Y₂PdGe₆ in Amm2, orthorhombic by r²SCAN -> resistivity times mean free path along worst axis 55.0 ×10⁻¹⁶ Ω m²